half-Heusler ZrRuSb / r2SCAN / average volume per atom: 21.0 Å3/atom
Ca2Co3Pt (R-3m) / HSE06 / average volume per atom: 18.3 Å3/atom